Simulation summary

CeMoO4Cl (Pc) was studied in revPBE, where its spin moment per Ce atom equals 0.90 Bohr magnetons and its spin moment per Mo atom equals 0.03 Bohr magnetons.
Ge1 In2 Li2 Se6 (No. 9) was studied in DFT-PBE, where its E_form equals -0.69 eV atom⁻¹.
Within vdW-DF2, cubic SrF2 (Fm-3m) is found to have an E_form of -4.29 eV atom⁻¹. In experiments on it, the formation enthalpy is -1216.3 kJ/mol (298 K).
Cs1 O6 Sc1 Se2 (No. 62) was studied in r2SCAN0, where its E_form equals -1.90 eV atom⁻¹.
Within hybrid DFT (HSE06), MgFe2O4 (Imma) is found to have a static k value of 14.4. In the lab, MgFe2O4 (Fd-3m) shows a static permittivity of 9.66 (298 K, at 4.5 GHz, quenched from 1200 C).
inverse spinel magnesium thioindate (No. 74) was studied in vdW-DF3-opt2, where its unit-cell edge length a equals 7.665 Å, its b equals 7.586 Å and its unit-cell parameter c equals 10.734 Å.
hcp holmium was studied in hybrid DFT (HSE06) (remark: 4f moments left out), where its total magnetic moment per atom equals 0.66 Bohr magnetons per atom. In the lab, Ho (P63/mmc) shows a saturation moment per atom of 10.3 μB (observed saturation moment).
Within QSGW, Pb2NbO2(SeO3)2Cl (P21) (on the r2SCAN structure) is found to have a theoretical band-gap energy of 5.00 eV. In the lab, Pb2NbO2(SeO3)2Cl (monoclinic) shows a band gap of 3.67 eV.